amorphous SiO2 with 4.1 OH per 100 Å² of surface, reaction [C4H12NSi]* + Ru(dmbd)(CO)3 → [C4H12NSi]Ru(dmbd)(CO)2* + CO (Ru(dmbd)(CO)3 = tricarbonyl(2,3-dimethylbutadiene)ruthenium) at a full inhibitor layer of bis(dimethylamino)dimethylsilane (bound by SiMe2(NMe2)2 + H* → SiC4H12N* + C2H7N; 2.1 per nm²), 1.45 nm² supercell, gas pressure 10 Pa
functional: transition-state theory on r²SCAN+rVV10
remark: not checked against measurements; an unconfirmed saddle; one patch of a glass that a learned potential made; the slab has a lower form; with estimated vibrations
Arrhenius activation energy of the reaction from the adsorbed state (250 °C): 1.83 eV
log10 of the prefactor of the reaction from the adsorbed state in s⁻¹ (250 °C): 11.1
log10 of the rate constant of the reaction from the adsorbed state in s⁻¹ (250 °C): -6.6
log10 of the reverse rate constant in s⁻¹ (250 °C): 7.6
log10 of the reaction probability per collision (250 °C): -19.0